[PBEsol ΔSCF on r²SCAN+rVV10 geometries] clean a-InGaZnO4 slab, N atom (bonded to 2 C, and to Zn of the surface) of intact adsorbed pyridine, at a coverage of 0.86/nm² (remark: its lab check passed, but had no case like this; one small patch, and a learned potential made the glass): core-level N 1s binding energy (from the vacuum level of the adsorbate-free surface, calibrated to one measured line) = 406.04 eV
[r²SCAN+rVV10] dehydrated a-SiO2 surface carrying free OH groups (1.4 per nm²) alongside strained, exposed Si atoms, C atom (in C9H24N3Zr; bonded to 2 H, N and C; C-N 1.47 Å, C-C 1.53 Å) of reacted Zr(NEtMe)4 (split into C9H24N3Zr (on O and Si) and C3H8N (on Si)), at a coverage of 0.69/nm² (remark: one small patch, and a learned potential made the glass; the surface is metastable, as it has a lower form; other products may be lower): shortest bond length C-H = 1.09 Å, longest bond length C-H = 1.10 Å, height above the adsorbate-free surface's top heavy atom = 2.6 Å